Co replacing Al (Co_Al) in YAG (Y₃Al₅O₁₂) [No. 230] (at the 16a Wyckoff position with 6 O nearest neighbours, average distance 1.92 Å) was studied in r²SCAN (remark: this charge state isn't settled), where its net atomic charge of Co from Bader analysis, defect charge state +2 equals 1.83 e.
Within r2SCAN+rVV10, a top Co atom (originally bonded to 5 O) carrying 2 CF3COO (the surface has 2 H on its O atoms) on bare CoO(100) (1.42 nm² cell) (remark: includes a rearrangement of the surface) is found to have a Bader charge on Co of 1.25 e, a total Bader charge of the ligands of -1.62 e, a Co atom outward displacement of 1.10 Å, a shortest Co–surface bond length of 1.93 Å and a number of surface bonds retained by the Co atom of 2.
Within r²SCAN, Co replacing Ti (Co_Ti) in anatase (TiO₂) is found to have a net atomic charge of Co from Bader analysis, defect charge state +4 of 1.80 e, a net atomic charge of Co from Bader analysis, defect charge state +1 of 1.82 e, a net atomic charge of Co from Bader analysis, defect charge state 0 of 1.74 e, a net atomic charge of Co from Bader analysis, defect charge state -1 of 1.58 e and a net atomic charge of Co from Bader analysis, defect charge state -2 of 1.48 e.